Within r²SCAN, CdHg3ZnSe5 [Imm2] (at 4 GPa) is found to have a longest Cd bond length in the first coordination shell of 2.591 Å and a relative volume variation of -6.260 %.